DFT results

aluminum tin oxide (Al2Sn2O5) (P-1, no. 2) / r²SCAN+rVV10 / mean atomic volume: 13.7 Å^3/atom
Ti4Fe3Rh4Sn4 intermetallic (P-43m, no. 215) / r2SCAN / mean atomic volume: 15.9 Å^3/atom
indium gallium aluminum oxide (InGa2AlO6) (P2_1/c, no. 14) / r²SCAN+rVV10 / mean atomic volume: 11.0 Å^3/atom
C3 Ge3 Sb2 (P3, no. 143) / r²SCAN+rVV10 / mean atomic volume: 20.2 Å^3/atom